DFT results

formula, symmetry, case, method, result
AgY₂AsTe₂, "I4̄m2, #119", -, PBEsol, minimum optical phonon frequency ω_min at the Γ point (imaginary modes negative) 15.86 1/cm
Pb₂Sn₂HgS₅, "Cm, #8", "(010) biaxial strain, ε = +0.75%", r2SCAN+rVV10, energy relative to the unstrained structure 0.876 meV/atom; ⟨σ_∥⟩ (tension positive) 0.732 GPa
Hf₃Ru₂Co, "P4/mmm, #123", -, r2SCAN, density of states within about 0.2 eV of the Fermi energy 0.496 states/eV per atom
orthorhombic YInO₃, -, "(001) biaxial strain, ε = +3%", PBEsol, energy relative to the unstrained structure 17.52 meV/atom; ⟨σ_∥⟩ (tension positive) 7.023 GPa
InAl2BN4, P-42m, -, PBEsol, "minimum optical phonon frequency ω_min at the Γ point (imaginary modes negative) 206.2 1/cm; average lattice thermal conductivity at room temperature 49.64 W/m-K; κ_L (⊥ c, 300 K) 51.91 W/m-K; c-axis lattice thermal conductivity at room temperature 45.08 W/m-K; mean κ_lat of the monoisotopic crystal at room temperature 50.08 W/m-K"
HfRuTiSi₂, "I4̄m2, #119", in the unit cell of HfRuNiSi₂, MACE-MPA-0 (machine-learned potential), minimum optical phonon frequency ω_min at the Γ point (imaginary modes negative) 86.28 1/cm
Ga₄S₄TeSe, "Imm2, #44", -, LDA, theoretical energy gap 1.96 eV
Cd₃SnS₂Se₂, "Cmmm, #65", in the unit cell of Pb₃SnS₂Se₂, HSE06, theoretical energy gap 0.00 eV